An N atom (bonded to 2 C and Zr; one of 3 alike) of intact adsorbed Zr(NMe2)4 on amorphous SiO2 with 4.1 OH per nm² (coverage 0.69 per nm²) was studied in PBEsol ΔSCF on r2SCAN+rVV10 geometries (remark: not checked against measurements; one small patch, and a learned potential made the glass; the surface is metastable, as it has a lower form; at best metastable, as a reacted form is lower), where its core-level N 1s binding-energy shift (relative to N bonded to 2 C and Zr in gaseous Zr(NMe2)4) equals -0.06 eV.

Within LAK on r2SCAN geometries, an In atom (bonded to 5 O and 1 H; to 6 O without the defect; 1.97 Å from the defect) at an O vacancy holding two H (charge 0; as two H on metals; the missing O was bonded to 4 In; nearest metals In at 2.0 Å, In at 2.2 Å, In at 2.3 Å, In at 2.6 Å and In at 3.7 Å) in a-In2O3 (remark: such values missed their lab check, which had only other elements; a learned potential made the glass; the sign means little, as η is near 1) is found to have a quadrupole coupling C_Q of ¹¹⁵In of -241 MHz.

Within HSE06, the point defect C_{i} in 2H-MoSe2 is found to have a distance from the C atom to its nearest neighbour, Se (charge 0) of 1.81 Å, a distance from the C atom to its nearest neighbour, Se (charge -1) of 1.83 Å and a distance from the C atom to its nearest neighbour, Se (charge -2) of 1.85 Å.

Within r2SCAN+rVV10//rev-vdW-DF2, cyclo[CH2CH2CH2CH2CH2CH2] adsorbed on the mixed Ru/Si-terminated (110) surface of CsCl-type RuSi (remark: the same calculation in rev-vdW-DF2 missed its lab check on binding energies) is found to have a harmonic free energy of adsorption at 10 Pa (200 °C) of 0.46 eV, a harmonic free energy of adsorption at 10 Pa (300 °C) of 0.69 eV and a harmonic free energy of adsorption at 10 Pa (400 °C) of 0.92 eV.

the aqueous process yielding Si(NH2)(OSiH3)2(OP(O)(OH)2) + SiH3(OH) from Si(NH2)(OSiH3)3 + H3PO4 (1 mol dm⁻³ in pure water, undissociated forms, no explicit solvent) was studied in DLPNO-CCSD(T)/CBS//B3LYP-D4 plus ωB97M-V/SMD solvation (remark: checked against only a few measurements), where its Gibbs energy of reaction at 25 °C equals -1.0 kJ/mol.

Within transition-state theory on r2SCAN-D4//PBE0-D3(BJ), the gas-phase reaction BiH2(vinyl) → BiH + C2H4 (remark: not checked against measurements; the products need a change of spin) is found to have a log10 of the high-pressure rate constant in s⁻¹ (200 °C) of 1.6, a log10 of the high-pressure rate constant in s⁻¹ (300 °C) of 3.7 and a log10 of the high-pressure rate constant in s⁻¹ (400 °C) of 5.1.

Within PBE0-D3(BJ), the gas-phase reaction Si(OMe)4 + HF → SiF(OMe)3 + MeOH (remark: not checked against measurements) is found to have a reaction enthalpy at 298 K of -35.0 kJ/mol and a reaction entropy at 298 K and 1 bar of 26 J/(mol K).

interstitial O at the coincidence interface of NiAl(110) with bcc Ta(110) (most favourable solute site, one atom per 0.70 nm² of interface, 2:3 surface-cell matching, twisted by 0°, Ta lattice strained 0.1% and 0.1%) was studied in r2SCAN (remark: an idealized interface, with no sites tried inside the Ta), where its shortest O-Ta distance from the solute equals 2.07 Å and its Voronoi volume of the O solute equals 10.8 Å³.

P42/nmc-phase HfO2 with 3.12% La and 3.12% Gd cation substitution, compensated by vacancies on 1.56% of the O sites (0 GPa, Hf30LaGdO63 quasirandom supercell, single configuration) was studied in HSE06 on r2SCAN+rVV10 geometries (remark: not checked against measurements; the tetragonal cell is distorted, and is tetragonal only on average; 4f levels left out), where its highest filled level relative to the polar Pca21 phase's (aligned at the anions) equals -0.04 eV and its lowest empty level relative to the polar Pca21 phase's (aligned at the anions) equals 0.83 eV.

A surface Co atom (bonded to H and 7 Si; 0.6 Å below the adsorbate-free surface's top heavy atom) beside reacted H2Se (split into HSe (on Co and Si) and H (on Co)) on adsorbate-free (111) surface of CoSi2 with Si/Co/Si as its top three atomic layers (adsorbate coverage of 0.91 per nm²) was studied in r2SCAN on r2SCAN+rVV10 geometries (remark: other products may be lower), where its Bader charge of Co (ground state) equals -0.95 e and its Bader charge of Co (with the core hole, counting its charge) equals -0.70 e.

V_O–H complex near the a-Al2O3/a-InGaZnO4 interface (in the amorphous Al2O3, 1.2 Å away from interface 1) was studied in HSE06 (remark: one site in one model; the passivant doesn't stay bonded at the defect; this method missed its lab check), where its isotropic Ga-69 hyperfine coupling of the atom with the most spin (charge state +2) equals 3100.4 MHz.

Within DD-PBE0 on HSE06 geometries, the point defect N_{i} in ordered Hf0.5Zr0.5O2 (Pc) (polar orthorhombic phase, Hf and Zr in alternate (001) planes, charge 0, spin 1/2, about C1 symmetry, nucleus: Zr with 7 O at 2.03 to 2.27 Å, 4.58 Å from the atom with the most spin) (remark: the isotropic part lacks core polarization) is found to have an axial ⁹¹Zr hyperfine coupling b (A∥ = a + 2b) of -0.67 MHz.

The band of the antisymmetric Hf-N stretch of N bonded to two C and Hf (mixed with the rock of CH3 bonded to N; one mode per cell) at the reacting site after the step Ge-H* + Hf(NEtMe)4 → Ge-Hf(NEtMe)3* + HNEtMe on H-terminated Ge(100)-(2×1) (one H per dimer atom) (1.3 nm² surface cell) was studied in PBEsol (remark: the product may have lower forms), where its harmonic wavenumber equals 503 cm-1.

Within HSE06 on r2SCAN geometries, SnO2 (P42/mnm) with W on 6.25% of the Sn sites (1.7×10²¹ cm⁻³) (periodic array of neutral dopants, at the undoped r2SCAN lattice, no spin-orbit coupling) (remark: not checked against measurements; dopant states pin the Fermi level, so the carrier count is an estimate) is found to have a Fermi level above the conduction band edge (undoped host with as many electrons in rigid bands) of 0.676 eV and a density of states at the Fermi level (undoped host with as many electrons in rigid bands) of 8.8e+20 per eV per cm³.

Within r2SCAN-D4//ωB97X-D3(BJ), the OCH3 + O⁺ + 2e⁻ channel in the electron ionization of gas-phase CH3OO (parent molecule: methylperoxyl radical) (remark: not checked against measurements) is found to have a thermochemical threshold energy at 0 K of 16.36 eV.

Pb on Ga's site in zinc-blende GaAs (F-43m) was studied in DD-RSH-CAM, where its distance from the Pb atom to its nearest neighbour, As (charge +1) equals 2.63 Å, its displacement of the Pb atom from the lattice site (charge +1) equals 0.09 Å, its distance from the Pb atom to its nearest neighbour, As (charge 0) equals 2.69 Å, its displacement of the Pb atom from the lattice site (charge 0) equals 0.06 Å, its distance from the Pb atom to its nearest neighbour, As (charge -1) equals 2.75 Å and its displacement of the Pb atom from the lattice site (charge -1) equals 0.71 Å.

Within LAK + Landauer transport, the bcc W(110) / Ti-terminated C49 TiSi2(010) junction (bottom-up, matched 9:5 in-plane cells, ≤ 1.8% lattice strain, aligned close-packed directions) (remark: the same calculation in r2SCAN missed its lab check on sharp joins of pure metals; an idealized interface; may not be converged; a lower structure may exist) is found to have a specific resistance of 11.8 fΩ m², a mean electron reflection probability (incident from the lower W) of 90.5 %, a mean electron reflection probability (incident from the upper TiSi2) of 69.0 % and a Landauer conductance per area of 0.06744 ×10¹⁵ S/m².

the reaction 2 [Al(N(CH3)2)3]2(g) + TiI4(g) → TiAl2(s) + 2 Al(N(CH3)2)I2(g) + 10 CH3NCH2(g) + 5 H2(g) was studied in optB88-vdW//rev-vdW-DF2 (remark: this method missed its lab check, putting depositions too far uphill), where its electronic reaction energy equals 18.27 eV, its reaction free energy with each gas at 1 bar (200 °C) equals 5.75 eV, its reaction free energy with each gas at 1 bar (300 °C) equals 3.54 eV and its reaction free energy with each gas at 1 bar (400 °C) equals 1.32 eV.

Mo(C2H5)Cl3* + H* → MoCl3* + C2H6* on Mo(110) was studied in harmonic transition-state theory on r2SCAN+rVV10//rev-vdW-DF2 (remark: the same calculation in rev-vdW-DF2 missed its lab check on barriers; further bonds break past the saddle), where its log10 of the backward rate constant in s⁻¹ (300 °C, per site at unit coverages) equals 13.1.

adsorbed SiCl on Ni–Si-terminated NiSi(010) (lattice constants ordered b < a < c) was studied in rev-vdW-DF2, where its shortest bond from adsorbate Si to surface Ni equals 2.28 Å, its shortest bond from adsorbate Si to surface Si equals 2.40 Å and its Si-Cl bond length within the adsorbate equals 2.08 Å.

The reaction Si-Si + H2O → Si-OH + H-Si of one molecule with one Si-Si bond in hydrogenated amorphous silicon, with 10% H (modelled as H12Si108) (at one 2.43 Å bond picked for a low transition state and for a low product, with the attacked Si bonded to 4 Si, and the leaving Si to 4 Si at angles of 62°, 91° and 119° to the bond) was studied in transition-state theory on r2SCAN+rVV10 (remark: not checked against measurements; a learned potential made the glass; some cells of the glass have a lower form; the highest of 2 saddles; no tunnelling or back reaction), where its log10 of the rate per bond in s⁻¹ (in equilibrium with the gas at 1 bar, 400 °C) equals -0.3 and its log10 of the rate per bond in s⁻¹ (in equilibrium with the gas at 1 bar, 900 °C) equals 2.1.

Within HSE06, B on C's site next to B on Si's site in 3C-SiC (F-43m) (in its lowest form at each charge) (remark: not checked against measurements) is found to have a transition level above the valence band top at a hydrostatic volume change of -1.5% (+1/0) of 0.058 eV, a transition level above the valence band top at a hydrostatic volume change of +1.5% (+1/0) of 0.032 eV, a transition level above the valence band top at -2% biaxial strain in the (001) plane in the most favourable orientation (+1/0) of 0.085 eV and a transition level above the valence band top at +1% strain under uniaxial stress along [110] in the most favourable orientation (+1/0) of 0.033 eV.

Within optB88-vdW//rev-vdW-DF2, the reaction cyclo[CH2CH2CH2CHCH]* → cyclo[CH2CH2CHCHCH]* + H* on W(110) (remark: not checked against measurements) is found to have a reaction energy (each species adsorbed separately) of -0.21 eV.

The point defect Fe_{Si} in sinoite (Si2N2O) (charge -2, spin 2, about C1 symmetry, nucleus: N with 2 Si at 1.64 Å and 1 Fe at 1.98 Å, 1.98 Å from the atom with the most spin) was studied in r2SCAN on HSE06 geometries, where its quadrupole coupling eQVzz/h of ¹⁴N equals 0.90 MHz and its net spin on the atom (in its Voronoi cell) equals 0.067 electrons.